Simulation summary

At the PBEsol + Landauer transport level, the fcc Rh(111) / 7 atomic planes of hcp Ti(0001) / fcc Rh(111) junction (listed from the bottom up, matched at 16:13:16 surface cells, strained by up to 1%, each crystal's close-packed rows turned from the last one's by 14° then 14°, the two leads twinned) (remark: the same calculation in r2SCAN missed its lab check on sharp joins of pure metals; an idealized interface) shows a RA product of 3.24 fΩ m², a mean electron reflectance of 87.8 % and a Landauer–Büttiker conductance per unit area of 0.2709 ×10¹⁵ S/m².
At the r²SCAN + Landauer transport level, the hcp Ru(0001) / about 10 Å of melt-quenched TaN / hcp Ru(0001) junction (the lowest in energy of 3 small samples, listed from the bottom up, close-packed rows parallel) (remark: this method missed its lab check on sharp joins of pure metals; a learned potential made the glass) shows a RA product of 4.86 fΩ m², a mean electron reflectance of 89.2 % and a Landauer–Büttiker conductance per unit area of 0.1834 ×10¹⁵ S/m².